DFT results

In2GaAlP4 (I-4), neutral V_In center (site 1 of 2), supercell size: 32 atoms by DFT (PBEsol) -> mean outward shift of the defect site's first shell of neighbours 0.041 Å, largest shift of a host atom 0.116 Å
YSc2In2N5 (Imm2), (010) face, 4.6 Å thin film by DFT-LDA -> ionization energy 4.2 eV